DFT results

## amorphous HfO2 between TiN(001) electrodes with 5.2 more O per nm², Ti atom (bonded to 5 N at 1.93 to 2.12 Å; 2.4 Å from the defect's centre; 0.3 Å into the electrode from the electrode's outer plane) at an O vacancy (2.1 Å into the amorphous HfO2 from the electrode's outer plane) in a stack
LAK ΔSCF on r2SCAN geometries results
remark: atoms' shifts narrowly missed their lab check; one small model of the interface; the stack has a lower, rebuilt form
change in the same atom's Ti 2p binding energy on introducing the defect: -0.57 eV